first transition state in the aqueous cleavage of the Ge-O bond of GeH3-OH by water, 3 further explicit waters, in pure water, associative path; at this point: Ge-O forms and 2 H transfers by B3LYP-D4/C-PCM -> distance between the central Ge and the leaving O 1.942 Å, unsigned wavenumber of the imaginary mode 290 cm-1, r(Ge–O, forming) 2.501 Å, forming bond–leaving group bond angle 178 deg
W-O bond-breaking step in wet etching of WO3 (modeled by the WO2(OH)-OWO2OH cluster) by liquid water, hydrolytic cleavage in neat water with 4 additional explicit waters by LC-ωPBE-D3(BJ)/SMD//B3LYP-D4 (remark: this method missed its lab check; includes the metal's uptake of water; the metal may hold too few waters; forms with a further bridge, which can be much lower, were left out) -> ΔG(separated reactants → reactant complex) at 25 °C -54.9 kJ mol⁻¹, G(TS) − ΣG(isolated reactants) for W–O bond cleavage at 25 °C -11.4 kJ mol⁻¹, relative Gibbs energy of the post-reaction complex (25 °C, separated reactants as zero) -28.3 kJ mol⁻¹
amorphous InZnO_x (In/Zn = 1/3), O atom (of a hydroxyl; neighbours Zn at 2.04 Å (which has 4 O), Zn at 2.05 Å (4 O), In at 2.21 Å (6 O); H at 1.005 Å; 1.01 Å from the defect) at interstitial H (charge +1; as a hydroxyl; nearest metals Zn at 2.3 Å, Zn at 2.4 Å, In at 2.7 Å, Zn at 2.9 Å and Zn at 3.2 Å) by r2SCAN with half a core hole (remark: such values missed their lab check; a learned potential made the glass; includes a lasting rearrangement of the glass) -> shift in the O K-edge absorption threshold with respect to the same atom without the defect 1.77 eV, O K-edge NEXAFS centroid shift referenced to the same atom without the defect 1.75 eV
gaseous Fe(CO)3(py)⁻, doublet, anion of: tricarbonyl(pyridine)iron by ωB97X-D3(BJ) -> central atom–ligand distance d(Fe–C) 1.816 Å, distance between Fe and N 1.944 Å, smallest ∠(C–Fe–C) 98 deg, ∠(C–Fe–C)_max 101 deg, smallest angle subtended at iron by its carbon and nitrogen neighbours 113 deg, widest C–Fe–N angle 121 deg
low-cristobalite SiO2(101) carrying 4.9 single silanol (≡Si–OH) sites per nm², etch step (*O)2SiCl2 + HCl(g) → (*O)SiCl3 + *OH (HCl breaking the Si-O back bond; once the site has reacted with 1 HCl), simulation cell of 1.63 nm² by r2SCAN+rVV10 -> change in surface-normal dipole per cell with products adsorbed vs. the pre-reaction surface (outward positive) 0.15 e Å
a-InGaZnO (In:Ga:Zn = 5:1:3), In atom (bonded to 6 O; 3.86 Å from the defect) at an O vacancy with one H 2.5 Å away (charge -1; as H on metal; the missing O was bonded to 2 In, 1 Ga and 1 Zn; the metals nearest to the vacant site are In at 1.8 Å, In at 1.9 Å, In at 2.7 Å, In at 3.3 Å and Ga at 3.6 Å) by HSE06 on r2SCAN geometries (remark: such values missed their lab check, which had only other elements; a learned potential made the glass; it may ionize in a larger cell; metals trap two of the electrons, and in HSE06 such forms are almost never as stable as charge +1) -> nuclear quadrupole interaction constant C_Q(¹¹⁵In) 233 MHz
aminated monoclinic HfO2(001), with 3.8 bridging NH2 and 3.8 bridging OH per nm², band of the rock of NH2 bonded to two Hf (2 modes per cell) at the reacting site after the step N-H* + HfCl4 → N-HfCl3* + HCl, 1.1 nm² cell by rev-vdW-DF2 (remark: such values missed their lab check in r2SCAN+rVV10; the product may have lower forms; less sure, as it couples to atoms that were held) -> intensity-weighted harmonic frequency ΣI_iω_i/ΣI_i 571 cm-1
initially unpassivated silicon (111), 2×2 adatom model with rest atoms, after adsorbing 5.2 bromine atoms per nm², reaction Br(g) → Br(surface), surface area of 1.53 nm² per cell by rev-vdW-DF2//r2SCAN+rVV10 (remark: r2SCAN+rVV10 missed its lab check on metals; a rebuilt layer, which a real surface needn't reach) -> mean reaction energy between zero coverage and this coverage -3.43 eV
clean Re(0001) single-crystal surface, ordered monolayer of the amine C8H19N (R-NH2 → RNH2*, R = octyl), 3.81 molecules per square nanometre, with 1 in the computational cell by optB88-vdW on rev-vdW-DF2 geometries (remark: not checked against measurements; noisy by about 0.05 eV) -> WF of the uncoated surface 5.27 eV
[La(C6H5O7)(OH)(H2O)5]- (solvent: water), square antiprismatic, singlet, ligand bound by 2 carboxyl O, protonated at alcohol O; ligand, in any protonation state: citrate by B3LYP-D4/C-PCM with no outer waters -> O–H bond length for the most positively charged H 0.970 Å, zero-point energy 653.1 kJ mol⁻¹, number of atoms coordinated to La 8
(2×1)-reconstructed Si0.5Ge0.5(100) surface with each dimer atom terminated by one fluorine atom, etch step (*Ge)(*Si)GeF2 + F2(g) → (*Ge)GeF3 + *SiF (F2 breaking the Ge-Si back bond; once the site has reacted with 1 F2), at the Ge (initially F 1.72/1.78 Å, Si 2.40 Å, Ge 2.43 Å) where the 2.40 Å bond breaks, 1.22 nm² cell area by rev-vdW-DF2//r2SCAN+rVV10 (remark: not checked against measurements; a ligand bridges two atoms, which the equation doesn't show; one random arrangement of the alloy; other bonds change too) -> product energy minus the sum of the isolated reactant energies -5.58 eV
reaction Hf(NH2)CpCl* → HfCpCl* + NH2* on Hf/N-terminated HfN(100) by optB88-vdW//rev-vdW-DF2 (remark: the same calculation in rev-vdW-DF2 missed its lab check) -> transition-state energy relative to the adsorbed reactant 0.97 eV
a-InGaZnO (In:Ga:Zn = 1:3:6), O atom (bonded to 4 Zn at 1.95 to 2.12 Å), non-defective cell, melt-quench realization 7 by DFT (r2SCAN) (remark: such values missed their lab check; a learned potential made the glass) -> nuclear quadrupole coupling constant C_Q of ¹⁷O 4.38 MHz, EFG asymmetry parameter η 0.21
bare wurtzite ZnO(10-10) surface, surface O atom (bonded to 3 Zn, and to Al of the adsorbate; 0.1 Å above the adsorbate-free surface's top heavy atom; O-Zn 2.00 to 2.12 Å, O-adsorbate Al 1.81 Å) beside the adsorbed product of the step AlMe2(OiPr) → AlMe(OiPr)* + Me*, adsorbed at a surface density of 0.75 × 10¹⁴ per cm² by HSE06 ΔSCF on r2SCAN+rVV10 geometries (remark: its lab check passed, but had no case like this; the product may have lower forms) -> O 1s binding energy (referenced to the vacuum level of the adsorbate-free surface, calibrated to one measured line) 535.53 eV, O 1s BE shift from the substrate signal 0.16 eV
reaction RuCl4* → RuCl3* + Cl* on Ru/Si-terminated CsCl-type RuSi(110) with 16.5 Ru per nm² preadsorbed, in-plane cell area 0.97 nm² by optB88-vdW//rev-vdW-DF2 (remark: the same calculation in rev-vdW-DF2 missed its lab check on clean surfaces' barriers; the program warned about an electronic state) -> apparent activation barrier, referenced to the gas-phase reactant -6.92 eV, coverage-induced shift of the transition-state energy from its clean-surface value, both relative to the gas phase -3.05 eV
bond scission of adsorbed CH3CH that gives CH3* and CH* on the Al-terminated (100) surface of NiAl by RPBE//rev-vdW-DF2 -> transition-state energy relative to the adsorbed reactant 2.00 eV
reaction WH2Cp2(g) + 4 CH3CH2OH(g) → W(s) + 4 CH3CHO(g) + 5 C2H4(g) by ωB97M-V with measured sublimation enthalpies (remark: this method missed its lab check) -> ΔrH(298 K) 2.59 eV
zircon-type HfSiO4, V_{Hf}-Si_{Hf} complex, charge -1, spin 1/2, about C1 symmetry, nucleus: O with 1 Si at 1.63 Å and 2 Hf at 2.11 to 2.32 Å, 2.78 Å from the atom with the most spin by DD-PBE0 on HSE06 geometries -> isotropic ¹⁷O HFCC -5.32 MHz, uniaxial hyperfine constant b of the oxygen-17 nucleus (A∥ = a + 2b) -4.67 MHz, oxygen-17 quadrupole coupling constant (QCC) 2.97 MHz, Voronoi spin population of the atom 0.024 electrons
interstitial H near the interface of HfO2 on Ga-terminated GaAs(001), 0.1 Å into the amorphous HfO2 from interface 2, the lower cation-terminated (001) face of GaAs against HfO2, bonded to 1 O at charge +1, bonded to 1 Ga + 1 Hf at charge -1 by HISS (remark: one site in one model; the H stays a proton, with its electrons on the stack's own atoms; the same calculation in HSE06 missed its lab check) -> effective correlation energy U_eff at charge state 0 -0.97 eV
S diffusion along the Σ3(112)[1-10] symmetric tilt GB in bcc Mo by RPBE (remark: the same calculation in r2SCAN missed its lab check) -> segregation energy relative to the most stable site in bulk Mo (negative = favourable) -0.54 eV
amorphous InZnO_x (In/Zn = 2/1), Zn atom (bonded to 4 O; 2.82 Å from the defect) at interstitial H (charge +1; as a hydroxyl; nearest metals In at 2.6 Å, In at 2.6 Å, In at 2.6 Å, In at 2.7 Å and Zn at 2.8 Å) by HSE06 on r2SCAN geometries (remark: such values missed their lab check; a learned potential made the glass; includes a lasting rearrangement of the glass) -> C_Q(⁶⁷Zn) -12.0 MHz
amorphous InGaO_x (In/Ga = 1/5), O atom (of those within 4 Å) whose 1s level changes most at an O vacancy (charge 0) by r2SCAN with a full core hole (remark: such values missed their lab check; a learned potential made the glass; some sites include a lasting rearrangement of the glass) -> center of gravity of the O K-edge absorption from 528 to 548 eV (mean of the 15 sites coordinated to 3 Ga, 1 eV broadening, energy scale calibrated to the measured ZnO peak) 538.88 eV, mean O K-edge absorption centroid energy of the 11 O atoms bonded to 1 In and 2 Ga (window 528–548 eV, broadening 1 eV, energy scale calibrated to the measured peak of ZnO) 538.68 eV, O K-edge XAS onset shift vs. the same atom without the defect (mean of 32 sites) -0.39 eV, O K-edge absorption onset shift relative to the same atom without the defect, minimum over 32 sites -1.32 eV, highest value over 32 sites of the oxygen K-edge X-ray absorption onset shift, referenced to the same atom without the defect 0.46 eV, spread (1 s.d.) of the X-ray absorption onset shift at the oxygen K edge among 32 sites 0.46 eV
hydroxylated (-111) surface of monoclinic ZrO2 with 4.5 bridging OH groups per nm², surface O atom (bonded to 3 Zr, and to Si of the adsorbate; 1.1 Å below the adsorbate-free surface's top heavy atom) beside intact adsorbed SiH4, adsorbed at a surface density of 0.75 × 10¹⁴ per cm² by r2SCAN on r2SCAN+rVV10 geometries (remark: a bond of the surface opens) -> Bader charge on O in the ground state -1.46 e, Bader charge on O in the core-hole state, including the charge of the hole -0.90 e
H_i near the interfaces of Hf0.5Zr0.5O2 with a SiO2 interlayer on Si(001), SiO2/Si(001) interface 1 (upper Si face), 0.7 Å into the a-SiO2, bound to 2 Si in the +1 charge state and 1 Si in the -1 state by TASK (remark: one site in one model; a metastable level in HSE06; its rebonding leaves an atom further out short of a bond; not converged with the cell's size; its depth differs with its charge; the same calculation in HSE06 missed its lab check) -> (0/-1) charge transition level above the Si VBM 0.11 eV
initially clean TiN(100) surface with O added to a coverage of 8.4 × 10¹⁴ cm⁻², recoil ejection of TiO from the surface, collective outward surface-normal recoil of 16.47 eV on TiO with its co-shared ligands, 1 Ti-N, 3 Ti-O and 1 O-Ti substrate bonds, Ti 0.25 Å below the highest atom, 0.71 nm² cell, 0 K, one trajectory by r2SCAN molecular dynamics -> maximum atomic displacement in the slab as the TiO clears the surface 1.46 Å
(0001) surface of α-Al2O3, hydroxylated with 15.3 bridging OH per nm², reaction O-H* + ZnMe2 → O-ZnMe* + CH4 (first ligand exchange), in-plane supercell area of 1.37 nm² by rev-vdW-DF2//r2SCAN+rVV10 (remark: r2SCAN+rVV10 missed its lab check on barriers) -> forward barrier from the adsorbed state 0.75 eV, saddle-point energy relative to the reactant asymptote 0.22 eV, activation barrier for the reverse reaction, starting from the adsorbed products 1.59 eV, overall activation energy (maximum energy increase from any state to any later state, including desorption) 0.75 eV
reaction Mo(N(CH3)2)4* → Mo(N(CH3)2)3* + N(CH3)2* on Si-terminated tetragonal MoSi2(112) precovered with 4.8 H per nm², in-plane cell area 1.65 nm² by rev-vdW-DF2 (remark: this method missed its lab check on clean surfaces' barriers; the saddle has no imaginary mode on a rigid slab; the surface itself rearranges) -> transition-state energy relative to the adsorbed reactant 0.44 eV
reaction H2* → 2 H* on Ru(10-15) precovered with 3.0 tmm per nm², 1.35 nm² cell, tmm: trimethylenemethane by RPBE//rev-vdW-DF2 (remark: the search may have missed a lower arrangement of the layer; no saddle was found on the path) -> barrier along the proposed path, relative to the adsorbed reactant 0.04 eV, highest energy on the proposed pathway, referenced to products adsorbed on separate slabs 0.63 eV, apparent barrier along the proposed path, referenced to the gas-phase reactant 0.04 eV, change in peak energy of the proposed reaction pathway from the clean surface, both referenced to the gas phase 0.32 eV
gaseous GeHMeCl2, name: dichloro(methyl)germane by G0W0@ωB97X-D3(BJ)//ωB97X-D3(BJ) -> vertical ionization energy from occupied level 1 (counted from the HOMO, degenerate levels as one) 11.3 eV, vertical ionization energy from occupied level 2 (counted from the HOMO, degenerate levels as one) 11.6 eV, vertical ionization energy from occupied level 3 (counted from the HOMO, degenerate levels as one) 12.0 eV, vertical ionization energy from occupied level 4 (counted from the HOMO, degenerate levels as one) 13.4 eV, vertical ionization energy from occupied level 5 (counted from the HOMO, degenerate levels as one) 13.6 eV, vertical ionization energy from occupied level 6 (counted from the HOMO, degenerate levels as one) 15.3 eV
amorphous Ga-Zn oxide (Ga:Zn = 2:1), Zn atom (bonded to 4 O; 3.44 Å from the defect) at interstitial H (charge -1; as H on metal; nearest metals Ga at 1.7 Å, Zn at 1.8 Å, Ga at 2.2 Å, Zn at 3.0 Å and Ga at 3.1 Å) by DFT (r2SCAN) (remark: not checked against measurements; a learned potential made the glass; usually not the lowest form at this charge; without the cell's charged background, about 0.2 eV higher per unit of positive charge; with the core hole its sign may differ) -> Zn 1s binding energy shift in the initial-state approximation, relative to the Zn mean in the pristine film -0.39 eV, initial-state Zn 1s core-level binding energy shift relative to the same atom in the defect-free structure -0.20 eV
amorphous In-Ga-Zn oxide (In:Ga:Zn = 3:1:1), In atom (bonded to 5 O; 2.29 Å from the defect) at an O vacancy holding one H (charge +1; as H on metal; the missing O was bonded to 2 In and 2 Zn; nearest metals Zn at 1.5 Å, In at 2.2 Å, In at 2.3 Å, Zn at 2.3 Å and Zn at 3.4 Å) by DFT (r2SCAN) (remark: such values missed their lab check, which had only other elements; a learned potential made the glass) -> nuclear quadrupole interaction constant C_Q(¹¹⁵In) 135 MHz, EFG asymmetry parameter η 0.74
amorphous InZnO_x (In/Zn = 1/2), Zn atom (bonded to 4 O; 3.48 Å from the defect) at an O vacancy holding one H (charge +1; as H on metal; the missing O was bonded to 4 Zn; nearest metals Zn at 1.9 Å, Zn at 1.9 Å, Zn at 2.4 Å, Zn at 3.1 Å and Zn at 3.2 Å) by HSE06 on r2SCAN geometries (remark: such values missed their lab check; a learned potential made the glass) -> C_Q(⁶⁷Zn) -15.9 MHz